Calculated properties

Calculations on cubic Ba2PbTiO6 (Fm-3m) (+3% equibiaxial strain in (001)) with vdW-DF-C09 yield a calculated smallest direct gap of 0.935 eV.

With LDA+U, we obtain for trigonal Ca3Ga3Sn2VO14 (P321) (same cell size and shape as Ca3Al3Sn2VO14) a calculated smallest direct gap of 2.038 eV.

With rVV10, we obtain for monoclinic C6H6F8O6 (C2/c) (4 GPa) a calculated smallest direct gap of 4.710 eV.

With LC-ωPBE, we obtain for monoclinic BaCa3Ge4O12 (Pm) (-3.6% (100) biaxial strain, out-of-plane dimension fixed) a calculated smallest direct gap of 9.621 eV.